formula, space group, case, functional, result
NbGe2, I4/mmm, -0.75% biaxial strain in the (001) plane, LDA, DOS within ~0.2 eV of EF 0.312 states/eV per atom; mean Fermi velocity ⟨vF⟩ 6.826 10⁵ m/s
monoclinic Mg₃Se₂Sn₃Te₄, No. 12, uniaxial strain ε = +1% along [001], HSE, distance from tellurium to the furthest atom in its first coordination sphere 3.254 Å
tetragonal AlCoGa, No. 131, -, LDA (VWN), DOS within ~0.2 eV of EF 0.506 states/eV per atom
trigonal C₄HfSiTa₂, No. 156, in the Ta₂TiSiC₄ lattice, r²SCAN, bulk modulus B 236 GPa
hexagonal F₃Np, No. 176, -, HSEsol, volume 15.6 Å^3/atom
trigonal BaMnO₆W, No. 149, -, HSE, highest spin magnetic moment among all atomic sites 2.963 μB
orthorhombic SeSn₂Te₂, No. 36, -, SevenNet-l3i5 (machine-learned potential), Hill-averaged shear modulus GH 10.41 GPa; Young's modulus E in the Hill approximation 28.01 GPa; Poisson's ratio (Hill) 0.346; longitudinal sound speed in the polycrystalline material 2.690 km s⁻¹; transverse acoustic velocity vT in polycrystalline form 1.305 km s⁻¹; θD from the mean sound velocity 138.9 K
tetragonal Pt₄Si₃Sr₂, No. 119, "(100) plane strained biaxially by -3%, remaining dimensions unchanged", r²SCAN-L, DOS within ~0.2 eV of EF 0.576 states/eV per atom